Simulation summary

In5GaSb6 (C2/m) was studied in rSCAN (remark: doubtful), where its density of states N(E) averaged over approximately E_F ± 0.4 eV equals 0.516 states/eV per atom.
ZnCo2Te4 (Fd-3m) was studied in SCAN, where its density of states N(E) averaged over approximately E_F ± 0.4 eV equals 0.290 states/eV per atom.
Within SCAN, ReW2O9 (P-3m1) (-1% uniaxial strain along [11-20]) is found to have a density of states N(E) averaged over approximately E_F ± 0.4 eV of 0.140 states/eV per atom, a strain energy E_s of 1.113 meV atom⁻¹ and a uniaxial normal stress (compression negative) of -2.470 GPa.
Within DFT-PBEsol, HfCo6Ge6 (P6/mmm) (-2.4% uniaxial strain along [1-100]) is found to have a density of states N(E) averaged over approximately E_F ± 0.4 eV of 0.757 states/eV per atom.
Within GFN1-xTB (tight binding), NbW3Se8 (Imm2) (+1% biaxial strain in the (010) plane) is found to have a density of states N(E) averaged over approximately E_F ± 0.4 eV of 0.303 states/eV per atom, a strain energy E_s of 2.080 meV atom⁻¹ and an average in-plane stress (σ_xx + σ_yy)/2 (tensile > 0) of 1.698 GPa.
Ba3Hf2Te7 (I4/mmm) was studied in DFT (LDA), where its density of states N(E) averaged over approximately E_F ± 0.4 eV equals 0.175 states/eV per atom.
Hf2VN3 (P-3m1) (+2.4% biaxial strain in the (11-20) plane) was studied in LAK, where its density of states N(E) averaged over approximately E_F ± 0.4 eV equals 0.398 states/eV per atom.
Within DFT-r2SCAN, Cu6SeS5 (P3m1) (at 1.5 GPa) is found to have a density of states N(E) averaged over approximately E_F ± 0.4 eV of 0.299 states/eV per atom.